Calculated properties

clean Ru(0001), surface Ru atom (bonded to 9 Ru, and to N and Zr of the adsorbate; 0.2 Å above the adsorbate-free surface's top heavy atom; one of 2 alike) beside intact adsorbed Zr(NEtMe)4, coverage 0.63 per nm² by RPBE ΔSCF on r2SCAN+rVV10 geometries (remark: its lab check passed, but had no case like this) => Ru 3d5/2 core-level binding energy (CLBE, Fermi-level reference, aligned to one measured peak) 279.73 eV, Ru 3d5/2 relative binding energy (substrate line set to zero) -0.27 eV
bare TiN (100) substrate, Ru atom (bonded to 8 C) of intact adsorbed RuCpEt(CO)2, coverage 0.86 per nm² by r2SCAN ΔSCF on r2SCAN+rVV10 geometries (remark: its lab check passed, but had no case like this; its calibration, in a metal, may not carry over; less sure for a transition metal in a compound) => Ru 3d5/2 core-level binding energy (CLBE, Fermi-level reference, aligned to one measured peak) 281.17 eV